Simulation summary

GGA-PBE gives KNaTa2O6 [P4/mmm] a unit cell dimension a of 4.005 angstrom, a c-axis length of 8.006 angstrom, a ρ_calc of 6.725 g/cm^3 and an average distance from each atom to its closest neighbor of 2.161 angstrom.

GGA-PBE predicts that TaNb3N4 [Pmm2] (-2% biaxial strain in the (001) plane) has a unit cell dimension a of 2.920 angstrom, a b lattice parameter of 5.469 angstrom, a c-axis length of 5.229 angstrom, a ρ_calc of 10.25 g/cm^3, an average distance from each atom to its closest neighbor of 2.185 angstrom and a shortest bond length from Nb to its first coordination sphere of 2.183 angstrom.